First-principles data

* In-site Zn complexed with added H near the boundary between amorphous Al2O3 and the (001) face of bixbyite In2O3, 3.9 Å into the bixbyite In2O3 from interface 1: TASK (remark: one site in one model; shallow levels aren't counted) lowest-energy charge state throughout the gap of In2O3 (bixbyite) 0.00 e